Calculated properties

- Sc2Ir3Ga9 [Cmcm]: r2SCAN V/N 15.8 Å^3/atom
- ErCsO₂ [P6₃/mmc]: PBEsol, with HSE06's band energies percentage of hole resistivity due to acoustic phonon scattering (rounded to the nearest 5%) 0.00 %, hole momentum relaxation time 8 fs, c-axis hole mobility (tetragonal, trigonal or hexagonal crystal) 17 cm²/(V s), hole mobility along the highest-mobility axis (full matrix elements) 17 cm²/(V s), p-type Seebeck coefficient magnitude predicted by that model for 10¹⁸ carriers/cm³ 500 μV K⁻¹, HSE06 valence-band density-of-states mass 1.62 mₑ
- ordered Mg₀.₄Cd₀.₂Zn₀.₄Te [C2], temperature: 900, bands: hse06, carriers: holes, doping: 19: phonons at Γ and the response to a field (r2SCAN+rVV10) static dielectric constant εs (AMSET input) 9.0, effective POP energy 26 meV
- MgCu₂GeTe₄ [I4̄]: r2SCAN pressure coefficient dν/dP of the highest optical mode at Γ 8.54 cm⁻¹ per GPa, mode Grüneisen parameter of the highest-frequency zone-center phonon 1.63, pressure-induced shift rate of the highest-frequency Raman peak 8.54 cm⁻¹ per GPa, lowest mode Grüneisen parameter among Γ-point phonons above 50 cm⁻¹ -1.66, bulk modulus K under hydrostatic loading 50 GPa, ω_max(Γ) without LO-TO splitting 263 cm-1
- SnAl₂Te [I4̄2d], (211) slab: r2SCAN+rVV10 surface energy per unit area 0.70 J/m2
- ZnNi4O5 [C2/m], (101) surface: r2SCAN surface energy per unit area 1.07 J/m2
- ordered BeGeAs₀.₅P₁.₅ [C2]: strained cells' levels (r2SCAN, without spin-orbit coupling) hole deformation potential Ξh 1.8 eV
- Cu5Ag [P4/mmm]: r2SCAN electron–phonon coupling constant times mean square phonon energy (r2SCAN, including any spin–orbit correction) 50 meV², logarithmic average phonon frequency ω_log in r2SCAN, including any spin-orbit correction 15.2 meV
- TiSn2O6 [P42/mnm]: HSE06 calculated bandgap energy 3.54 eV
- Al₂Zn₃Te₆ [R3]: HSEsol static dielectric constant 9.6
- Mg3Al14O24 [Cm]: r2SCAN V/N 9.4 Å^3/atom
- hexagonal MgB₂, (101̄2) slab: r2SCAN E_vac − EF 3.52 eV
- SrLiSb [Pnma]: r2SCAN ΔEf -1.14 eV atom⁻¹
- AlAgGeSe₄ [I4̄]: r2SCAN V/N 25.4 Å^3/atom
- Nb2Se2S [P21/m]: r2SCAN (remark: the magnetic order is undecided) largest atomic magnetic moment 0.09 μ_B, volume magnetization μ0M 0.01 T, magnitude of the spin polarisation of the Fermi-level density of states 6 %, lowest energy among non-FM spin configurations, referenced to FM 2 meV per magnetic atom
- VTiC₂ [R3̄m], (101̄4) slab: PBEsol E_vac − EF 4.17 eV
- HgCs₂SbBr₆ [Fm3̄m], wavelength: 633, thickness: 10: r2SCAN+rVV10 smallest eigenvalue of the plasma frequency tensor 2.61 eV, median-to-maximum ratio of the plasma frequencies along the three principal axes 1, photon-energy span of the optically clear window above the lowest-lying plasmon mode 0.11 eV, R(633 nm) 20 %, Q_LSP (−ε′/ε″) at 633 nm 0.00, CIELAB L* 57
- ordered CdTe₀.₅Se₀.₅ [P4̄m2]: derived from AMSET without the carriers' screening of phonons (r2SCAN's bands fitted to HSE06's, with spin-orbit coupling), and from the phonons' Boltzmann equation (r2SCAN+rVV10) maximum p-type thermoelectric figure of merit at 600 K (κL scaled from 300 K) 0.297
- olivine LiFeAsO4 [Pnma]: r2SCAN+U net magnetization 0.00 Bohr magnetons per atom
- BeZr₂As [P2₁/m]: r2SCAN λ × mean-squared phonon energy 273.2 meV², logarithmic average phonon frequency ω_log in r2SCAN 23.0 meV
- Cs₃NdP₂O₈ [P2₁/m], (101̄) slab: r2SCAN (remark: perhaps lowered by a distortion) surface energy per unit area 0.28 J/m2
- Sc2Zr2Co2In5 [P2/m]: r2SCAN shear modulus 48 GPa, Young's modulus 121 GPa
- In₂CuAsTe₂ [Cm], temperature: 300, grain: 20: r2SCAN+rVV10 lattice thermal conductivity along the most conductive direction at room temperature (BTE, r2SCAN) 8.06 W/(m K), κL (avg., isotopically pure, 300 K, r2SCAN-BTE) 7.30 W/(m K), τ_4ph⁻¹/τ_tot⁻¹ for heat-carrying modes (r2SCAN-BTE, T = 300 K) 15.4 %, κ-weighted median phonon MFP (r2SCAN, BTE, 300 K) 147.0 nm, r2SCAN-BTE κl ∥ a at room temperature 6.69 W/(m K), phonon thermal conductivity along b at room temperature from r²SCAN Boltzmann transport calculations 8.06 W/(m K)
- SnZn₂S₄ [I4̄2m]: HSE06 calculated bandgap energy 2.89 eV